{"compound": "orthorhombic Zn2CdTe3(100) slab", "space_group": "Cmc2_1", "system": "19.7 Å thick film", "method": "r2SCAN", "EA [eV]": 3.56}
{"compound": "monoclinic In5SnSe6", "space_group": "Cm", "system": "dopant pair: middle", "method": "PBEsol", "remark": "doubtful", "pair interaction energy E_int (negative values indicate attraction) [eV]": -0.108}
{"compound": "monoclinic LaNiAl", "space_group": "P2_1/c", "method": "AM05", "DOS within ~0.4 eV of E_F [states/eV per atom]": 0.605}
{"compound": "orthorhombic silicon diselenide", "system": "substitutional ruthenium on the silicon site (RuSi), on 1 of 12 sublattice sites", "experiment": "undoped SiSe2 (phase not stated): band gap = 2.4 eV", "method": "DD-r²SCANH", "computed largest spacing between adjacent energy levels near the Fermi level [eV]": 2.233, "computed energy gap between occupied and unoccupied states [eV]": 2.233, "net magnetic moment of the simulation cell (spin only) [μ_B]": 2, "largest single-site spin moment (m_max) [μ_B]": 1.351}
{"compound": "orthorhombic Cd2HgS2Se(010) slab", "space_group": "Imm2", "system": "6.3 Å thick film", "method": "mBEEF", "EA [eV]": 4.37}
{"compound": "monoclinic InAu2SnBi(010) slab", "space_group": "C2/m", "system": "8.9 Å thick film", "method": "LDA", "WF [eV]": 4.44}
{"compound": "CaW2B6", "space_group": "Immm", "system": "neutral N interstitial, 27-atom cell", "method": "HISS", "DOS within ~0.4 eV of E_F [states/eV per atom]": 0.209}
{"compound": "orthorhombic Ga4NPAs2", "space_group": "Amm2", "system": "substitutional tellurium on the arsenic site (TeAs), on 1 of 8 sublattice sites", "method": "r²SCAN+rVV10", "substitution energy E_sub [eV]": 0.41}
{"compound": "tetragonal RuAsO4", "space_group": "I4_1md", "system": "substitutional hydrogen on the oxygen site (HO) (next to 2 As and 1 Ru), on 1 of 16 sublattice sites", "method": "r2SCAN", "DOS within ~0.4 eV of E_F [states/eV per atom]": 0.365}
{"compound": "Zn2SeTe", "space_group": "I-42d", "system": "(110) surface, 14.5 Å film", "method": "r²SCAN+rVV10", "surface energy σ [J/m^2]": 0.49}
{"compound": "Pd2Ge", "space_group": "P31m", "method": "HSE06", "DOS within ~0.4 eV of E_F [states/eV per atom]": 0.194}
{"compound": "CsGaP", "space_group": "Immm", "system": "Ge substituting for P, 1 in 10", "method": "HSE06", "remark": "doubtful: it includes the strain energy of another functional's geometry", "substitution energy E_sub [eV]": 1.60}
{"compound": "tetragonal Nb3Au2", "space_group": "I4/mmm", "method": "vdW-DF2", "remark": "doubtful: it includes the strain energy of another functional's geometry", "formation energy from the elements [eV atom⁻¹]": -0.06}
{"compound": "triclinic BaCuO4", "space_group": "P-1", "method": "EV93", "remark": "doubtful", "m_e* [m_0]": 2.91}
{"compound": "Sc6AlGaO", "space_group": "F-43m", "method": "WC", "V/N [Å³/atom]": 18.3}
{"compound": "PtCu2", "space_group": "P-3m1", "system": "(11-20) surface, 8.0 Å film", "method": "MEAM (force field)", "surface energy σ [J/m^2]": 1.75}
{"compound": "monoclinic tritin tetroxide", "space_group": "P2_1/c", "system": "two-dimensional crystal, 1L", "method": "r²SCAN+D3(BJ)", "computed lowest direct bandgap [eV]": 3.216}
{"compound": "tetragonal AgLiCdSiS4", "space_group": "I-4", "method": "HSE06", "V/N [Å³/atom]": 21.4}
{"compound": "hexagonal HfCuZn", "space_group": "P-6m2", "system": "neutral antisite zinc on the copper sublattice (ZnCu), 36-atom supercell, elemental reference states", "method": "r2SCAN", "energy of formation [eV]": -0.20}
{"compound": "monoclinic HfZrVS6", "space_group": "Cm", "system": "two-dimensional crystal, 2-layer stack", "method": "HSEsol", "computed bandgap energy [eV]": 0.81}
{"compound": "orthorhombic Sc4Ni3PtPd4Zn2Cd2", "space_group": "Fmm2", "method": "PBEsol", "DOS within ~0.4 eV of E_F [states/eV per atom]": 0.498, "formation energy referenced to the P-4m2 phases of Sc2Pt2Pd2ZnCd and Sc2Ni2Pd2ZnCd [meV/atom]": 2.548}
{"compound": "trigonal MoMnGaC", "space_group": "P-3m1", "method": "PET-OMat-S (machine-learned potential)", "remark": "without LO-TO splitting", "highest phonon wavenumber at q = 0 (without LO–TO splitting) [cm^-1]": 623}
{"compound": "monoclinic strontium metavanadate", "space_group": "C2/m", "system": "substitutional yttrium on the strontium site (Y_Sr), on 1 of 6 sublattice sites", "method": "r2SCAN", "lattice constant a [angstrom]": 9.338, "b-axis length [angstrom]": 3.645, "cell parameter along the c axis [angstrom]": 7.295, "average of the 6 shortest interatomic distances from the doping site [angstrom]": 2.276, "ΔV/V (per-atom volumes) [%]": -1.798}
{"compound": "triclinic Mg7AgSi4", "space_group": "P-1", "system": "near configuration", "method": "r2SCAN", "DOS within ~0.4 eV of E_F [states/eV per atom]": 0.249, "pair interaction energy E_int (negative values indicate attraction) [eV]": 0.102}
{"compound": "cubic Sc2CrH6(111) slab", "space_group": "Fm-3m", "system": "11.2 Å thick film", "method": "r²SCAN+rVV10", "computed bandgap energy [eV]": 0.92}
{"compound": "trigonal PdCuSn2(11-20) slab", "space_group": "P-3m1", "system": "4.1 Å thick film", "method": "N12", "remark": "doubtful", "DOS within ~0.2 eV of E_F [states/eV per atom]": 0.468}
{"compound": "monoclinic Rh6CuAl5", "space_group": "C2/m", "system": "neutral antisite rhodium on the aluminum sublattice (RhAl) (site 1 of 3), 36-atom supercell, elemental reference states", "method": "PBEsol", "energy of formation [eV]": 3.27}
{"compound": "rhombohedral RhPt(10-11) slab", "space_group": "R-3m", "system": "4.7 Å thick film", "method": "r2SCAN", "WF [eV]": 5.45}
{"compound": "tetragonal La3Cu2BiO8", "space_group": "P4mm", "system": "substitutional chromium on the copper site (CrCu) (site 1 of 2), on 1 of 4 sublattice sites", "method": "r2SCAN", "lattice constant a [angstrom]": 3.989, "cell parameter along the c axis [angstrom]": 12.62, "average of the 4 shortest interatomic distances from the doping site [angstrom]": 1.947, "ΔV/V (per-atom volumes) [%]": 0.856}
{"compound": "triclinic In3Ga5As7Sb", "space_group": "P1", "system": "substitutional aluminum on the gallium site (AlGa) (site 2 of 5), on 1 of 10 sublattice sites", "method": "PBEsol", "substitution energy E_sub [eV]": -0.23}
{"compound": "PtAu", "space_group": "P63/mmc", "system": "(10-10) surface, 9.7 Å film", "method": "PBEsol", "remark": "doubtful", "DOS within ~0.4 eV of E_F [states/eV per atom]": 0.724}
{"compound": "triclinic Ca3Ni2Ga3", "space_group": "P-1", "method": "r²SCAN-L", "DOS within ~0.4 eV of E_F [states/eV per atom]": 0.513}